Simulation summary

| Compound | Symmetry | Functional | Shear modulus [GPa] | Young's modulus [GPa] |
|---|---|---|---|---|
| LiAgIn2S4 | I-4 | r²SCAN+rVV10 | 16 | 42 |
| CsAl3SnSb2 | #40 | r2SCAN meta-GGA | 19 | 49 |
| NaNbSiO5 | #14 | r2SCAN meta-GGA | 54 | 136 |
| Sn3TeSe2 | #14 | r²SCAN+rVV10 | 18 | 44 |
| Na4AgAu | #97 | r2SCAN meta-GGA | 10 | 27 |
| NiCo3O7 | #2 | r2SCAN meta-GGA | 128 | 323 |
| TlInSe2 (thallium indium selenide) | #166 | r²SCAN+rVV10 | 23 | 59 |
| MgPdF6 | #148 | r2SCAN meta-GGA | 33 | 77 |
| Sr2SiB2O7 | #113 | r2SCAN meta-GGA | 85 | 213 |
| MgHg3Te4 | #121 | r²SCAN+rVV10 | 13 | 35 |
| CuNi4O5 | C2/m | r²SCAN+U | 89 | 233 |
| Ni2AlSi | #225 | r2SCAN meta-GGA | 69 | 186 |
| IrZn5 | #156 | DFT (PBEsol) | 52 | 136 |
| Ni3Zn3Ge4 | Im-3m | r2SCAN meta-GGA | 49 | 128 |
| Zr2OsPtSb2 | #122 | r2SCAN meta-GGA | 71 | 185 |
| Mn3Fe2As2S | I4/mmm | r2SCAN meta-GGA | 47 | 121 |
| HfTa2Nb5 | #65 | r2SCAN meta-GGA | 33 | 92 |
| double perovskite La2NiTiO6 | - | r²SCAN+U | 83 | 213 |
| Na3Y2ScS6 | #12 | r2SCAN meta-GGA | 35 | 85 |
| Ag4ZnP12 | #4 | r2SCAN meta-GGA | 30 | 79 |
| TiCu2H3 | #129 | r2SCAN meta-GGA | 54 | 144 |
| Cu9Be4AuSi4B2S20 | #82 | r2SCAN meta-GGA | 48 | 123 |
| ScTiTaMoC4 | #186 | r2SCAN meta-GGA | 199 | 481 |
| Mg3Al4C4S | #194 | r2SCAN meta-GGA | 86 | 211 |